Computed values

With DFT-PBEsol, we obtain for Ba2Pt4Sn3Bi (P-4m2) (remark: without LO-TO splitting) a top zone-centre optical mode of 168 cm^-1.
Calculations on the Cr-Co-Ga compound CrCo4Ga3 (#123) (at 16 GPa) with DFT (LDA) yield a net magnetic moment μ of 0.39 μB per atom. In experiments on CoCr0.25Ga0.75 (alloy) at ambient pressure, the saturation moment per atom is 0.35 μB (0 K, quenched, bulk magnetic measurements).
With BEEF-vdW, we obtain for InCr4NiSe8 (indium chromium nickel selenide) (#216) (+2.25% uniaxial strain parallel to [001]) (remark: doubtful) a DOS within ~0.4 eV of EF of 0.389 states/eV per atom, a spin polarization near EF of 79.81 % and a maximum site-projected spin moment of 3.034 μ_B.
Calculations on Sr2NiTaO6 (strontium nickel tantalum oxide) (#225) (alternating spin-up and spin-down (001) planes) with DFT-HSE06 yield a theoretical electronic band gap of 0.00 eV.
With r²SCAN+D3(BJ), we obtain for SnPt2S3Se3 (#156) an effective mass of electrons of 0.54 mₑ.
Calculations on Rb2NaCrI6 (rubidium sodium chromium iodide) (#164) with r²SCAN0 yield a net magnetic moment μ of 0.30 μB per atom.
With AM05, we obtain for YRu4Si6 (yttrium ruthenium silicide) (#121) (-3% uniaxial strain parallel to [110]) a DOS within ~0.4 eV of EF of 0.360 states/eV per atom.
Calculations on Ni7Si (nickel silicide) (#225) with SevenNet-l3i5 (machine-learned potential) yield a longitudinal acoustic velocity (polycrystalline average) of 5.793 km/s, an aggregate shear-wave velocity VS of 3.001 km/s and a Debye temperature derived from elastic moduli of 453.1 K.
Calculations on Mg3MoN4 (magnesium molybdenum nitride) (#31) (biaxially strained by +1.5% in the (010) plane, cell otherwise fixed) with DFT-HSE06 (remark: doubtful) yield a directionally averaged hole effective mass (harmonic mean) of 1.582 mₑ.
Calculations on Li3AuI4 (lithium gold iodide) (#38) (lattice parameters set to Li3AgI4 values) with DSH yield a theoretical electronic band gap of 4.05 eV.
Calculations on Ba2SrI6 (P-62m) with DFT-HSE06 yield a bulk modulus K of 24 GPa.
With GW (G₀W₀@PBE), we obtain for Ga5AlP2As4 (#25) ([010]–[001] shear strain: +5.4%) a theoretical electronic band gap of 1.39 eV.